Computed values

## α-PdBi2 [C2/m], r2SCAN structure, axes b < c < a
DFT-PBEsol results
mean Fermi velocity v_F: 7.77 ×10⁵ m/s

## HgSr [#221], r2SCAN-relaxed structure
hybrid DFT (HSE06) results
mean Fermi velocity v_F: 9.01 ×10⁵ m/s